triclinic C<sub>22</sub>H<sub>16</sub>N<sub>6</sub>O<sub>10</sub>Zn (P-1)
functional: r2SCAN+rVV10 shifted to the HSE06 gap
direct absorption onset at α = 1 μm⁻¹: 3.62 eV
computed optical absorption onset relative to E<sub>g</sub>: 0.40 eV
direct absorption onset at α = 10 μm⁻¹: 4.32 eV
589 nm absorption coefficient due to k-conserving transitions: 0.00 per μm
η<sub>max</sub> of an ideal 0.5 μm thick solar cell (direct transitions only): 1.0 %

triclinic Bi<sub>3</sub>SbO<sub>7</sub> (P-1)
functional: r2SCAN shifted to the HSE06 gap
direct absorption onset at α = 1 μm⁻¹: 3.83 eV
computed optical absorption onset relative to E<sub>g</sub>: 0.31 eV
direct absorption onset at α = 10 μm⁻¹: 4.27 eV
589 nm absorption coefficient due to k-conserving transitions: 0.00 per μm
η<sub>max</sub> of an ideal 0.5 μm thick solar cell (direct transitions only): 0.3 %

K3MnH5 (I4/mcm)
functional: r2SCAN shifted to the HSE06 gap
direct absorption onset at α = 1 μm⁻¹: 4.17 eV
computed optical absorption onset relative to E<sub>g</sub>: 0.01 eV
direct absorption onset at α = 10 μm⁻¹: 4.28 eV
589 nm absorption coefficient due to k-conserving transitions: 0.00 per μm
η<sub>max</sub> of an ideal 0.5 μm thick solar cell (direct transitions only): 0.0 %

Cs6Cd2O5 (Cm)
functional: r2SCAN+rVV10 shifted to the HSE06 gap
direct absorption onset at α = 1 μm⁻¹: 2.90 eV
computed optical absorption onset relative to E<sub>g</sub>: 0.24 eV
direct absorption onset at α = 10 μm⁻¹: 3.47 eV
589 nm absorption coefficient due to k-conserving transitions: 0.00 per μm
η<sub>max</sub> of an ideal 0.5 μm thick solar cell (direct transitions only): 5.3 %

tetragonal Cs<sub>2</sub>MgSnS<sub>4</sub> (I-4)
functional: r2SCAN+rVV10 shifted to the HSE06 gap
direct absorption onset at α = 1 μm⁻¹: 3.67 eV
computed optical absorption onset relative to E<sub>g</sub>: 0.03 eV
direct absorption onset at α = 10 μm⁻¹: 4.03 eV
589 nm absorption coefficient due to k-conserving transitions: 0.00 per μm
η<sub>max</sub> of an ideal 0.5 μm thick solar cell (direct transitions only): 0.6 %

GeSCl2 (Pnna)
functional: r2SCAN+rVV10 shifted to the HSE06 gap
direct absorption onset at α = 1 μm⁻¹: 4.40 eV
computed optical absorption onset relative to E<sub>g</sub>: 0.20 eV
direct absorption onset at α = 10 μm⁻¹: 4.66 eV
589 nm absorption coefficient due to k-conserving transitions: 0.00 per μm
η<sub>max</sub> of an ideal 0.5 μm thick solar cell (direct transitions only): 0.0 %

monoclinic C<sub>10</sub>H<sub>14</sub>F<sub>3</sub>NO<sub>3</sub>S (P2<sub>1</sub>)
functional: r2SCAN+rVV10 shifted to the HSE06 gap
direct absorption onset at α = 1 μm⁻¹: 4.10 eV
computed optical absorption onset relative to E<sub>g</sub>: 0.06 eV
direct absorption onset at α = 10 μm⁻¹: 5.38 eV
589 nm absorption coefficient due to k-conserving transitions: 0.00 per μm
η<sub>max</sub> of an ideal 0.5 μm thick solar cell (direct transitions only): 0.0 %

hexagonal CaPdO<sub>3</sub> (P6<sub>3</sub>22)
functional: r2SCAN shifted to the HSE06 gap
direct absorption onset at α = 1 μm⁻¹: 3.59 eV
computed optical absorption onset relative to E<sub>g</sub>: 0.15 eV
direct absorption onset at α = 10 μm⁻¹: 4.03 eV
589 nm absorption coefficient due to k-conserving transitions: 0.00 per μm
η<sub>max</sub> of an ideal 0.5 μm thick solar cell (direct transitions only): 0.9 %